First-principles data

r²SCAN+rVV10 predicts that one HCl molecule in glassy Si4O5N2 (one amorphous cell, at its Si6N1O5 ring bottleneck, nearest atom 1.93 Å from the center in the gas-free matrix, minimum penetrant–matrix distance H–O 2.25 Å) (remark: not checked against measurements; a learned potential made the glass; for the intact gas, which may also react with the glass) has a barrier to permeation (highest point of the easiest path through the glass, relative to the free gas) of 2.34 eV, a barrier to diffusion (highest point of the easiest path through the glass, relative to the lowest site) of 2.81 eV and a zero-point correction to the barrier to permeation of 0.08 eV. rev-vdW-DF2//r²SCAN+rVV10 gives the reaction H(g) → H(surface) on Cu(110) surface carrying 5.6 adsorbed hydrogen atoms per nm², with no termination before adsorption (0.72 nm² slab cell) (remark: r2SCAN+rVV10 missed its lab check) a mean reaction energy (from zero up to this coverage) of -2.59 eV. r²SCAN predicts that a Si vacancy near the interface of nitrided SiO2 on 4H-SiC(11-20) (2.2 Å into the 4H-SiC from interface 1) (remark: one site in one model; a metastable level in HSE06; a broken-symmetry spin state; the same calculation in HSE06 missed its lab check) has a transition level above valence band of 4H-SiC (-1/-2) of 1.79 eV. scalar-relativistic r²SCAN predicts that a free pair of neutral hydrogen and cadmium atoms (lowest of the calculated electronic states) has a highest occupied orbital energy (1.2 Å apart) of -4.11 eV, a highest occupied orbital energy (1.3 Å apart) of -4.24 eV, a highest occupied orbital energy (1.4 Å apart) of -4.37 eV and a highest occupied orbital energy (1.5 Å apart) of -4.50 eV. r²SCAN gives Sb-doped 4H-SiC (P6₃mc, 3.0×10²¹ cm⁻³, 6.25% of Si sites substituted) (periodically repeated neutral dopants, k site coordinated by 4 C, r2SCAN lattice constants of the pristine host, site symmetry 3m, no SOC) (remark: not checked against measurements; another form is close in energy, and other methods may prefer it) a Fermi level above the conduction band edge (undoped host with as many electrons in jellium) of 0.546 eV. LDA predicts that wurtzite GaN with In on 16.7% of the cation sites ((0001) film at +2% biaxial strain, one quasi-random Ga40In8N48 cell) (remark: not checked against measurements) has an electromechanical coupling kt² of 3.7 %. r²SCAN predicts that interstitial K in HfSiO4 (I41/amd) has a distance from the K atom to its nearest neighbour, O (charge +1) of 2.22 Å. harmonic transition-state theory on RPBE//rev-vdW-DF2 gives the elementary step cyclo[CH(O)CH2CH2CHCHCH]* → cyclo[CCHCH(O)CH2CH2CH]* + H* on the Ru(0001) surface a log10 of the forward rate constant in s⁻¹ (200 °C) of 8.4, a log10 of the forward rate constant in s⁻¹ (300 °C) of 9.3, a log10 of the forward rate constant in s⁻¹ (400 °C) of 9.9 and a log10 of the backward rate constant in s⁻¹ (300 °C, per site at unit coverages) of 8.8. RPBE at r²SCAN's lattice gives the H_i–O_C center in 4H-SiC (4H polytype, charge -1, C1 symmetry, local vibrational mode: the 2nd highest of 4, a bend or wag of H across its bonds to Si and Si) a harmonic wavenumber of 1316 cm-1. HISS predicts that V_O defect in amorphous Ga-Zn oxide, Ga/Zn = 2/1 (168-atom cell, configuration 8, Fermi energy at the conduction band edge, ½O2 reference) (remark: a learned potential made the glass; not checked against measurements) has a formation energy at the most stable site (charge 0) of 2.95 eV. r²SCAN+rVV10 predicts that a freestanding (111)-oriented monoclinic HfO2 (P21/c) thin film with a thickness of 5 cation layers (exchange of one O for 2 F on both faces, 1 per face per 49 Å² cell) (remark: not checked against measurements) has a mean bond length of O bound to 3 cations (at the surface) of 2.15 Å, a mean Bader charge of O bound to 3 cations (at the surface) of -1.33 e, a mean bond length of O bound to 4 cations (at the surface) of 2.19 Å and a mean Bader charge of O bound to 4 cations (at the surface) of -1.35 e. HSE06 gives Ti_i in diamond-cubic Ge (Fd-3m) (N↑ − N↓ equivalent to 2 μB at q = +2 and 3 μB at q = +1) (remark: such energies were too low in their lab check) a vertical emission energy if radiative (electron capture at charge +2) of 0.60 eV, a vertical photoionization energy (electron release from charge +1) of 0.71 eV, a vertical emission energy if radiative (hole capture at charge +1) of 0.08 eV and a vertical photoionization energy (hole release from charge +2) of 0.19 eV. r²SCAN predicts that an O atom (bonded to 2 Ga and 2 Zn; 3.91 Å from the defect) at an O vacancy holding one H (charge -1; as H on metal; the missing O was bonded to 2 Ga and 1 Zn; nearest metals In at 1.8 Å, Zn at 2.1 Å, Ga at 2.7 Å, In at 3.0 Å and Ga at 3.1 Å) in non-crystalline In–Ga–Zn oxide with [In]:[Ga]:[Zn] = 1:1:2 (remark: such values missed their lab check; a learned potential made the glass; it may ionize in a larger cell; metals trap two of the electrons, and in HSE06 such forms are almost never as stable as charge +1) has a quadrupole coupling C_Q of ¹⁷O of -1.54 MHz and a field-gradient asymmetry η of 0.69. r²SCAN+rVV10 predicts that the TiF4/TiN(100) adsorption system with a bare substrate (molecular adsorption, coverage 0.86 nm⁻²) (remark: this method missed its lab check) has an adsorption energy (negative if bound) of -3.66 eV. HSE06 on r²SCAN+rVV10 geometries gives antipolar orthorhombic (Pbca) Hf0.5Zr0.5O2 doped with 6.25 cat.% Ge (epitaxially strained to the (001) plane of the polar phase at +1% biaxial strain, in its own lowest-energy orientation, single Hf15Zr15Ge2O64 SQS) (remark: not checked against measurements) an energy relative to the polar Pca21 film of 37.8 meV per formula unit. r²SCAN with spin–orbit coupling predicts that NiAs2 (Pbca) (r²SCAN geometry, a < b < c setting) has a ballistic conductance per area (across the (111) plane) of 0.128 ×10¹⁵ S/m². B2GP-PLYP-D3(BJ)//ωB97X-D3(BJ) gives gaseous RuCl2(CO) (name: carbonyldichlororuthenium) (remark: not checked against measurements; a ground state's spin is unsure) an adiabatic ionization energy of 9.19 eV. PBE0-D3(BJ)//ωB97X-D3(BJ) gives the gas-phase dissociative ionization e⁻ + Co(CO)(NO)(CNMe) → Co(CO)(CNMe) + NO⁺ + 2 e⁻ (CNMe: methyl isocyanide) (remark: not checked against measurements; the double hybrid and the other functionals disagree) a thermochemical threshold energy at 0 K of 11.37 eV. r²SCAN predicts that an In atom (with a share of the trapped electrons; neighbours O at 2.24, 2.31, 2.34, 2.36 and 2.47 Å; nearest metal Zn at 3.04 Å; 3.02 Å from the defect) at interstitial H (charge -1; as a hydroxyl; nearest metals In at 2.7 Å, In at 2.7 Å, In at 3.0 Å, In at 3.3 Å and In at 3.5 Å) in non-crystalline In–Ga–Zn oxide with [In]:[Ga]:[Zn] = 3:1:1 (remark: such values missed their lab check, which had only other elements; a learned potential made the glass; it may ionize in a larger cell; metals trap two of the electrons, and in HSE06 such forms are almost never as stable as charge +1) has a quadrupole coupling C_Q of ¹¹⁵In of -162 MHz and a field-gradient asymmetry η of 0.82. HSE06 predicts that Ti substituting for Si in a stack of amorphous SiO2 sandwiched between Mo(110) electrodes, with 1.8 nm⁻² of excess O (2.5 Å from the electrode's outermost atomic layer at interface 1, bonded to 4 O, 8.9×10¹³ cm⁻²) (remark: one site in one model; includes another atom's leaving its site) has a number of Bader electrons that the electrode gains from the defect of -0.48 and a Bader charge of the Ti atom of 1.81 e. RPBE//r²SCAN+rVV10 gives Br-substituted hydroxylated α-Al2O3(0001), initially 15.3 bridging OH per nm², with 10.2 per nm² of them replaced by Br (1.37 nm² slab cell) (remark: a rebuilt layer, which a real surface needn't reach) a shift of the vacuum level from the unmodified surface (against the potential deep in the slab) of 3.97 eV. RPBE predicts that O diffusion along the Σ3 (110) twist grain boundary in bcc Mo (remark: the same calculation in r2SCAN missed its lab check) has a segregation energy from its most stable site in bulk Mo (negative if bound) of -1.37 eV. ωB97M-V//ωB97X-D3(BJ) gives the gas-phase dissociative ionization e⁻ + Ir(MeCp)(C2H4)2 → Ir(MeCp)(C2H4) + C2H4⁺ + 2 e⁻ (remark: not checked against measurements) a thermochemical threshold energy at 0 K of 12.30 eV. PBEsol + Boltzmann transport with a constant mean free path predicts that θ-Ni2Si (r²SCAN geometry) (remark: the same calculation in r2SCAN missed its lab check; the lattice has imaginary phonons at 295 K in one or more functionals) has an apparent carrier density from the size of the mean Hall coefficient at 295 K of 9.76 ×10²² cm⁻³ and a Hall mobility at 295 K per nm of mean free path of 0.794 cm²/(V s). HSE06 predicts that the Σ5 (210)[001] symmetric tilt grain boundary in rutile SnO2 (remark: not checked against measurements; may depend on the cell's size) has a grain boundary energy of 1.447 J/m². PBEsol on r²SCAN+rVV10 geometries predicts that a short-circuited thin-film capacitor of (001)-oriented P4mm KNbO3 contacted by the NiO2 planes of two LaNiO3(001) electrodes (thickness 17 cation planes, terminated by KO, LaNiO3 in the cubic perovskite structure strained to match the ferroelectric, abrupt junctions, single-domain state) (remark: not checked against measurements; sensitive to spin; carriers spilled into the film in r2SCAN+rVV10, so barriers and fields reflect a pinned band edge, not the interface) has an out-of-plane electric field in the film (negative if it opposes the polarization) of -1.9 MV/cm. r²SCAN+rVV10 gives Pt_Se point defect in suspended monolayer 2H-WSe2 (remark: a lower bound, as the guest's own compounds aren't counted; not checked against measurements) a formation energy when neutral (W-rich, with Pt from fcc Pt) of 2.11 eV and a formation energy when neutral (Se-rich, with Pt from fcc Pt) of 2.92 eV. HSE06 predicts that C on Si's site next to Ga on Si's site in α-quartz SiO2 (P3221) (charge 0, spin 1/2, about C1 symmetry) has a net spin on all the C atoms of 0.00 electrons, a net spin on all the Ga atoms of 0.00 electrons, a net spin on all the O atoms of 1.00 electrons and a net spin on all the Si atoms of 0.00 electrons. scalar-relativistic LDA gives a free pair of neutral chlorine and cesium atoms (lowest-energy electronic solution found, vs. two non-interacting atoms) (remark: not checked against measurements) an interaction energy (0.6 Å apart) of 956.0 eV, an interaction energy (0.7 Å apart) of 577.8 eV, an interaction energy (0.8 Å apart) of 374.0 eV, an interaction energy (0.9 Å apart) of 252.8 eV, an interaction energy (1 Å apart) of 174.0 eV and an interaction energy (1.1 Å apart) of 120.3 eV. ωB97M-V//ωB97X-D3(BJ) gives CF3Br⁺ → CF3⁺ + Br (gas phase) (remark: not checked against measurements; a structure keeps a stray imaginary mode) a dissociation energy at 0 K of 0.66 eV. ωB97M(2) with measured sublimation enthalpies gives the reaction Ir(MeCp)(cod)(g) + 28 H2O(g) → Ir(s) + 14 CO2(g) + 75/2 H2(g) (cod: 1,5-cyclooctadiene) (remark: the same calculation in ωB97M-V missed its lab check) a reaction enthalpy at 298 K of 11.87 eV. binary-encounter-Bethe (BEB) theory on Hartree-Fock orbitals with an ωB97M-V threshold predicts that gaseous AsH2Br (name: bromoarsine) (remark: not checked against measurements) has a total electron-impact ionization cross section at 10 eV of 0.0101 Å², a total electron-impact ionization cross section at 12 eV of 0.508 Å², a total electron-impact ionization cross section at 15 eV of 1.94 Å², a total electron-impact ionization cross section at 20 eV of 4.29 Å², a total electron-impact ionization cross section at 30 eV of 6.99 Å² and a total electron-impact ionization cross section at 50 eV of 8.70 Å².